According to DFT (r2SCAN), orthorhombic Cs3(OH)3·2H2O (space group Amm2, No. 38) has a theoretical E_g (direct) of 4.68 eV.

According to DFT (r2SCAN), CrMoCl6 (space group Cm) has a ρ_calc of 3.10 g/cm3, a ΔE vs. competing phases of -1 meV atom⁻¹ and a cohesive energy per atom of 3.48 eV/atom.